Formula	Space group	Theory	Result
K2Hg2F7	Cmmm	r2SCAN	formation energy -1.97 eV/atom
NbPd12In3	P4/mmm	r2SCAN	mean interband ε2 from 800 to 2500 nm 42
F9KTe2	P-1	r2SCAN+rVV10	bulk modulus 25 GPa
CaCr2O4	Pnma	r2SCAN+U	field gradient Vzz (Ca) 1.43 ×10²¹ V/m²; field gradient's asymmetry (Ca) 0.95; quadrupole coupling size (Ca) 1.41 MHz; highest NQR line (Ca) 0.273 MHz
BaIn2La	P4/mmm	r2SCAN	colour CIELAB (L*) 84; colour CIELAB (a*) -3; colour CIELAB (b*) 7; colour CIELAB (C*) 7
VCr2B2	P4/mbm	r2SCAN	quadrupole coupling size (Cr) 2.94 MHz; highest NQR line (Cr) 1.57 MHz; field gradient Vzz (B) 0.29 ×10²¹ V/m²; field gradient's asymmetry (B) 0.64; quadrupole coupling size (B) 0.286 MHz; highest NQR line (B) 0.153 MHz
PPtSr2	P21/m	r2SCAN+rVV10	permittivity at 633 nm (ε1) 7.5; permittivity at 633 nm (ε2) 16
Na5SrCl7	Cmcm	r2SCAN shifted to the HSE06 gap	refractive index at long wavelengths 1.62; electronic permittivity 2.62; refractive index at 589 nm 1.64; birefringence at long wavelengths 0.012; birefringence at 589 nm 0.013; Abbe number 48
triclinic CaGe2O5	-	r2SCAN	hole mass (at 4° from the normal to the ab plane) 2.0 m_e; hole mass (at 39° from the normal to the ac plane) 4.2 m_e; hole mass (at 32° from a) 7.6 m_e
B6ScY2	Pbam	r2SCAN	volume 11.6 Å³/atom
Au4CaMgY2	R-3m	r2SCAN	wavelength (dip in reflectance) 520 nm; reflectance (dip in reflectance) 38 %
Cl2NpO2	Pnma	r2SCAN shifted to the HSE06 gap	refractive index at 589 nm (along a) 1.99; refractive index at 589 nm (along b) 2.41; refractive index at 589 nm (along c) 1.98